First-principles data

DFT-PBEsol gives a (100)-oriented surface of CdHgS2 (P-4m2) (6.2 Å thick film) an EA of 4.45 eV.
DFT (LDA) gives La4SbSe3 (I4/mmm) a D(E) averaged from about 0.4 eV below to about 0.4 eV above EF of 0.601 states/eV per atom.
hybrid DFT (HSE06) predicts that InAgGa2S4 (I4/m) has a median energy of optical excitations of 5.068 eV.
r2SCAN+D4 gives a 2D slab of InSbS (C2/m) (4 layers thick) a reciprocal of the direction-averaged inverse hole effective mass of 5.863 m_0.
hybrid DFT (HSE06) predicts that ScHfAg4 (P4/mmm) has a D(E) averaged from about 0.4 eV below to about 0.4 eV above EF of 0.294 states/eV per atom.
hybrid DFT (HSE06) predicts that a neutral O vacancy (site 3 of 5) in AgBiW2O8 (C2/m) (24-atom cell, from the pure elements) (remark: doubtful: it includes the strain energy of another functional's geometry) has an energy of formation of 4.43 eV.
hybrid DFT (HSE06) predicts that a (110) film of Sr2Ni3 (about 9 Å thick, with Ca for the outermost Sr) has an electron work function of 3.09 eV.
r2SCAN+rVV10 gives Ge_Ru in Ba2LaRuO6 (R-3) (substituted fraction x = 1/4) (remark: not the ground state) a ΔE_sub of -0.66 eV.
HSE12s gives a (11-20)-oriented surface of RbCrVCl6 (P312) (6.2 Å thick film) a computed band gap Eg of 2.72 eV.
DFT (r2SCAN) predicts that neutral V_Te (site 2 of 2) in Sc6Si2Te3Se (P-1) (periodic cell with 36 atoms) has a mean outward relaxation of the nearest neighbours around the defect of 0.011 Å and a displacement d_max of the most displaced host atom of 0.057 Å.
DFT (r2SCAN) gives a (11-20)-oriented surface of Ti2CAs (R-3m) (7.9 Å thick film) a computed band gap Eg of 0.00 eV.
DFT-PBEsol predicts that Mg2Sc3Zr (P4/mmm) has a D(E) averaged from about 0.4 eV below to about 0.4 eV above EF of 1.119 states/eV per atom, an arithmetic mean of the Voigt and Reuss shear moduli of 32.88 GPa, an aggregate Young's modulus Y (VRH) of 82.45 GPa, an elastic stiffness coefficient c11 of 103.8 GPa, an elastic stiffness coefficient c12 of 21.51 GPa and an elastic stiffness coefficient c13 of 45.16 GPa.
DFT (r2SCAN) predicts that neutral V_Ta (11-fold site) in Ta5Ni4P4 (P-1) (26-atom supercell, referenced to the pure elements) has an energy of formation of 2.14 eV.
r2SCAN+SOC predicts that a neutral Sc-on-Y antisite (site 2 of 2) in La2Y3ScTe6 (P-1) (36-atom cell) has a D(E) averaged from about 0.4 eV below to about 0.4 eV above EF of 0.705 states/eV per atom.
HSE06+D3(BJ) predicts that VTe2 (vanadium ditelluride) (R3m) has a net magnetization of 0.33 μB per atom.
DFT (r2SCAN) predicts that S_As (site 6 of 6) in AlBAs2 (P1) (substituted fraction x = 1/24) has a net spin magnetisation per cell of 1 μB and a maximum local spin moment of 0.358 μB.
DFT (r2SCAN) gives Sr5CaSn10 (Amm2) an E_form of -0.62 eV/atom.
hybrid DFT (HSE06) gives neutral Nb_V in NbVC (C2/m) (36-atom supercell, referenced to the pure elements) (remark: doubtful: it includes the strain energy of another functional's geometry) an energy of formation of -0.33 eV.
r2SCAN+rVV10 gives Cr2Ga2SeS5 (Cm) a reciprocal of the direction-averaged inverse hole effective mass of 1.688 m_0, a maximum local spin moment of 3.069 μB and an E_mix (ref. CrGaSe3 and CrGaS3, both Cmc21) of 4.947 meV per atom.
Hartree-Fock gives the neutral vanadium self-interstitial in RbCaVCl6 (P312) (periodic cell with 27 atoms) (remark: doubtful) a computed largest spacing between adjacent energy levels near the Fermi level of 11.04 eV.
DFT-PBEsol gives neutral V_Ni in Pd4Ni (R-3m) (periodic cell with 35 atoms) a D(E) averaged from about 0.4 eV below to about 0.4 eV above EF of 1.543 states/eV per atom, an electron spin polarization in an energy window around EF of -27.96 %, a net spin magnetisation per cell of 12.99 μB and a maximum local spin moment of 0.936 μB.
DFT (r2SCAN) predicts that Ga_Zn (site 2 of 5) in Ba2CuZn7 (P-4m2) (14.3% Ga doping) has a D(E) averaged from about 0.4 eV below to about 0.4 eV above EF of 0.518 states/eV per atom.
DFT (r2SCAN) predicts that Nb2WGe2 (P4/mbm) has a D(E) averaged from about 0.4 eV below to about 0.4 eV above EF of 0.570 states/eV per atom, an arithmetic mean of the Voigt and Reuss shear moduli of 105.1 GPa, an aggregate Young's modulus Y (VRH) of 269.4 GPa, an elastic stiffness coefficient c11 of 342.9 GPa, an elastic stiffness coefficient c12 of 159.2 GPa and an elastic stiffness coefficient c13 of 146.9 GPa.
hybrid DFT (HSE06) gives a (010)-oriented surface of Rb2BaSn2Se4 (C2/m) (8.5 Å thick film) a computed minimum direct band gap of 1.915 eV.
hybrid DFT (HSE06) predicts that the (100) surface of In3Al2P3As2 (Imm2) (6.1 Å film) has a mean nearest-neighbor separation of 2.469 Å, a film thickness t from the outermost nuclear positions of 4.810 Å and a shortest nearest-neighbor distance of 2.354 Å.
hybrid DFT (HSE06) predicts that a (10-10)-oriented surface of Rb2NaP (P63/mmc) (4.6 Å thick film) (remark: doubtful: it includes the strain energy of another functional's geometry) has a specific surface energy of 0.16 J/m2.
hybrid DFT (HSE06) gives Ba2SrTi2O7 (Cmmm) a volume per atom of 13.7 Å^3/atom.
PET-OMat-S (machine-learned potential) predicts that a (110)-oriented surface of La2Ni3 (Cmce) (6.6 Å thick film) has a specific surface energy of 0.97 J/m2.
MACE-MPA-0 (machine-learned potential) gives a (100)-oriented surface of PbO2 (lead dioxide) (Pnma) (8.1 Å thick film) a specific surface energy of 0.50 J/m2.
DFT (r2SCAN) gives a neutral Au-on-Pt antisite (next to 1 Au and 11 Pt) in Pt8Au (I4/mmm) (27-atom cell) a D(E) averaged from about 0.4 eV below to about 0.4 eV above EF of 1.364 states/eV per atom.
PET-OMat-S (machine-learned potential) gives Mn5Ge3 (Im-3m) an E_form of -0.04 eV/atom.
DFT-PBEsol predicts that a (010) film of Sc3RhGaAl2Sn2 (about 12 Å thick ({10-10} on the underlying hexagonal axes), with Hf for the outermost Sc) has a mean nearest-neighbor separation of 2.660 Å, a thickness between the outermost atoms of 10.44 Å and a first-neighbor distance from a substitutional site to the film's host atoms of 2.555 Å.